Simulation summary

| Crystal | Symmetry | Case | Method | Remark | Result |
|---|---|---|---|---|---|
| W/TiN/W sandwich with bcc (110) leads and ~5 Å of melt-quenched TiN | - | mean of 3 small samples, listed from the bottom up, close-packed rows parallel | r2SCAN + Landauer transport | this method missed its lab check on sharp joins of pure metals; a learned potential made the glass; the film has reacted with the leads | specific resistance 3.23 fΩ m² |
| β-Si3N4 | P6_3/m | O-on-N substitution adjacent to a missing N atom, on the N site with 3 Si neighbours at a mean 1.73 Å and the N site with 3 Si neighbours at a mean 1.74 Å, net spin 0 μB at charge -2 and 1 μB at charge -3 | DD-r2SCAN | - | transition level above valence band (-2/-3) 5.62 eV; transition level below conduction band (-2/-3) 1.33 eV |
| trisilylamine adsorbed on aminated monoclinic HfO2(001), with 3.8 bridging NH2 and 3.8 bridging OH per nm² | - | coverage 0.95 per nm², intact | r2SCAN+rVV10 | the surface is metastable, as it has a lower form | net Bader charge on the adsorbate 0.16 e; vacuum level shift on adsorption 0.54 eV |
| a bilayer of GaSe-type In2SeTe (Te-In-In-Se from the bottom) on GaSe-type In2SeTe (Se-In-In-Te from the bottom) sliding from AbbA BccB to AbbA CaaC stacking | - | sites lettered from the bottom, anions in capitals | r2SCAN+rVV10 | this method missed its lab check | width of a shear domain wall (Frenkel-Kontorova model) 3.73 nm |
| the reaction SiH2Cl2* → SiH2Cl* + Cl* on Si-terminated Mo3Si(110) precovered with 8.9 Si per nm² | - | 1.35 nm² cell | harmonic transition-state theory on r2SCAN+rVV10//rev-vdW-DF2 | the same calculation in rev-vdW-DF2 missed its lab check on clean surfaces' barriers | log10 of the forward rate constant in s⁻¹ (200 °C) 4.7; log10 of the forward rate constant in s⁻¹ (300 °C) 5.9; log10 of the forward rate constant in s⁻¹ (400 °C) 6.8; log10 of the backward rate constant in s⁻¹ (300 °C, per site at unit coverages) -1.6; log10 of the reaction probability per collision from the gas (300 °C) -6.1 |
| 4H-SiC | P63mc | Mg on Si's site, 4H polytype, charge -1, nearly C3v symmetry, local vibrational mode: the 3rd highest of 4, mostly of atoms other than the defect's Mg, in a phonon gap | HSE06 at r2SCAN's lattice | its lab check passed, but had no case like this | harmonic wavenumber (96-site cell, one k-point) 709 cm-1 |
| polar orthorhombic Hf0.5Zr0.5O2(001) thin film (space group Pca2_1) with cobalt-terminated CoSi2(001) top and bottom electrodes shorted together | - | 8 cation planes thick, ordered alloy, fluorite-type CoSi2 strained to fit the film, abrupt single-domain model, polarization counted from cubic fluorite | PBEsol in Quantum ESPRESSO on r2SCAN+rVV10 geometries | the same calculation in HSE06 missed its lab check; the electrode is strained by up to 5.1% | electron barrier (interface that the polarization points away from) 1.23 eV; electron barrier (interface that the polarization points toward) 2.71 eV; hole barrier (interface that the polarization points toward) 1.35 eV |
| α-cristobalite SiO2(101) with 4.9 single silanols per nm² | - | band of the Hf-O stretch of O bonded to C and Hf (mixed with the skeletal bend at O bonded to C and Hf; one mode per cell) at the reacting site after the step O-HfCl3* + glycol → O-HfCl2(OCH2CH2OH)* + HCl (earlier: HfCl4 binds at O-H and loses Cl as HCl), 1.6 nm² cell | rev-vdW-DF2 | not checked against measurements; the product may have lower forms | infrared intensity (per cell, field normal to the surface) 2.7 km/mol |